Simulation summary

formula	functional	remark	p-type barrier height [eV]
crystalline WAlC<sub>2</sub> on top of amorphous Al<sub>2</sub>O<sub>3</sub>, interfacial oxygen 2 nm⁻²	r²SCAN with HSE06 band edges	a learned potential made the glass; doubtful	4.308